According to HSE06, orthorhombic Lu2PtAl (Amm2, No. 38) has a ΔHf of -0.93 eV/atom.
At the PET-OMAD-S (machine-learned potential) level, monoclinic CsAgAsCl6 (C2, No. 5) (+1% uniaxial strain parallel to [001]) shows a lowest optical phonon frequency at Γ (imaginary shown as negative) of 29.56 1/cm.